Simulation summary

r²SCAN+rVV10 gives wurtzite Ga0.75Sc0.25N with In on 4.17% of the cation sites (stress-free, one quasi-random Ga34Sc12In2N48 cell) a volume/cation of 24.31 Å3, a lattice constant ratio (c/a) of 1.590 and an average internal parameter u of 0.3834.
r²SCAN+rVV10 gives wurtzite AlN with Nd on 33.3% of the cation sites (stress-free, one quasi-random Al32Nd16N48 cell) a volume/cation of 26.16 Å3, a lattice constant ratio (c/a) of 1.585 and an average internal parameter u of 0.3856.
r²SCAN+rVV10 gives wurtzite GaN with 33.3% In on the cation sublattice ((0001) film, 0% biaxial strain, one Ga32In16N48 SQS) a volume/cation of 25.15 Å3, a lattice constant ratio (c/a) of 1.623, an average internal parameter u of 0.3776 and a σ∥ (mean in-plane stress, tensile positive) of 0.0 GPa.
r²SCAN+rVV10 gives polar orthorhombic (Pca21) ZrO2 with Sr on 6.25% of the cation sites and compensating vacancies on 3.12% of the O sites (stress-free, one quasi-random Zr30Sr2O62 cell) a volume/cation of 34.42 Å3 and an avg. polar displacement of anions vs. ideal fluorite lattice sites of 0.277 Å.
r²SCAN+rVV10 predicts that tetragonal (P42/nmc) HfO2 with Be on 3.12% of the cation sites and compensating vacancies on 1.56% of the O sites (stress-free, one quasi-random Hf31BeO63 cell) (remark: the tetragonal cell is distorted, and is tetragonal only on average) has a volume/cation of 32.99 Å3.
r²SCAN+rVV10 gives wurtzite AlN with 8.33% La on the cation sublattice (fully relaxed, one Al44La4N48 SQS, lowest unconstrained polarization switching pathway found for 48 f.u.) a V/N_cation at the transition state of 22.74 Å3, a c/a ratio at the transition state of 1.639 and a theoretical band gap (at the transition state) of 3.24 eV.
r²SCAN+rVV10 gives ZrO2 in the polar orthorhombic Pca2_1 structure doped with Ge at 6.25% of cation sites and containing uncompensated O vacancies at 1.56% of O sites (at zero stress, one Zr30Ge2O63 SQS realization, spatially uniform switching, roles of polar and spacer layers exchanged) a V/N_cation at the transition state of 33.99 Å3 and a theoretical band gap (at the transition state) of 2.94 eV.
r²SCAN+rVV10 gives polar orthorhombic (Pca21) Hf0.75Zr0.25O2 with uncompensated vacancies on 4.69% of the O sites (stress-free, one quasi-random Hf24Zr8O61 cell) a volume/cation of 33.13 Å3 and an avg. polar displacement of anions vs. ideal fluorite lattice sites of 0.292 Å.
r²SCAN+rVV10 gives the nonpolar orthorhombic Pbcn polymorph of Hf0.5Zr0.5O2 at an Sb cation fraction of 6.25% and a compensating O-vacancy site fraction of 1.56% (cell and ions relaxed to zero stress, single Hf15Zr15Sb2O63 SQS cell) a volume/cation of 36.74 Å3.
r²SCAN+rVV10 predicts that ZrO2:(Ge,Ti) in the polar Pca2₁ phase, on 3.12% and 3.12% of cation sites respectively (cell and ions relaxed to zero stress, single Zr30GeTiO64 SQS cell) has a volume/cation of 33.76 Å3 and an avg. polar displacement of anions vs. ideal fluorite lattice sites of 0.255 Å.
r²SCAN+rVV10 gives GaN in the sodium chloride structure with Be occupying 12.5% of the cation positions and 4.17% of the N positions left vacant to balance the charge (cell and ions relaxed to zero stress, single Ga42Be6N46 SQS cell) a volume/cation of 18.75 Å3.
r²SCAN+rVV10 predicts that wurtzite AlN with 8.33% Sc on the cation sublattice (cell and ions relaxed to zero stress, single Al44Sc4N48 SQS cell) has a volume/cation of 21.31 Å3, a lattice constant ratio (c/a) of 1.587 and an average internal parameter u of 0.3842.
r²SCAN+rVV10 predicts that cubic (B1) AlN with 4.17% cation-site Mg and 4.17% anion-site O substitution (cell and ions relaxed to zero stress, single Al46Mg2N46O2 SQS cell) has a volume/cation of 16.53 Å3.
r²SCAN+rVV10 predicts that non-polar orthorhombic (Pbcn) Hf0.5Zr0.5O2 with W on 12.5% of the cation sites and compensating vacancies on 6.25% of the cation sites (stress-free, one quasi-random Zr14Hf12W4O64 cell) has a volume/cation of 34.47 Å3.
r²SCAN+rVV10 gives polar orthorhombic (Pca21) HfO2 with Er on 6.25% of the cation sites and compensating vacancies on 1.56% of the O sites ((001) film, +2% biaxial strain, one Hf30Er2O63 SQS) a volume/cation of 34.40 Å3, an avg. polar displacement of anions vs. ideal fluorite lattice sites of 0.254 Å and a σ∥ (mean in-plane stress, tensile positive) of 8.4 GPa.
r²SCAN+rVV10 predicts that layered hexagonal phase of GaN with an yttrium cation fraction of 16.7%, constrained to stay flat (in-plane lattice fixed to that of wurtzite (0001) at -1% biaxial strain, one Ga40Y8N48 special quasirandom structure) has a volume/cation of 24.28 Å3, a lattice constant ratio (c/a) of 1.631 and a σ∥ (mean in-plane stress, tensile positive) of -17.4 GPa.